Computed values

Crystal & Space group & Case & Theory & Remark & Highest spin magnetic moment among all atomic sites [Bohr magnetons] \\
\hline
FeF$_4$ & Cmmm & - & rVV10 & not the ground state; doubtful: the result may have an error that comes from the set-up or the analysis & 3.011 \\
MnZrF$_6$ & R-3 & on the lattice of MnVF6 & r²SCAN & - & 4.383 \\